Simulation summary

Calculations on ordered In0.5Al0.5P in P-4m2, No. 115 (-1.6% uniaxial strain along [110]) with PBEsol yield a mean lateral strain ε_lat of 0.574 %.

Calculations on cadmium metaarsenate (CdAs2O6) in P-31m, No. 162 (+1.5% uniaxial strain along [0001]) with PBEsol yield a mean lateral strain ε_lat of -0.235 %.

Calculations on CaZn2P2 in P-3m1 (-1% uniaxial strain along [0001]) with PBEsol yield a mean lateral strain ε_lat of 0.184 %.

Calculations on δ-Al3Ni2 (+2% uniaxial strain along [0001]) with PBEsol yield a mean lateral strain ε_lat of -0.359 %.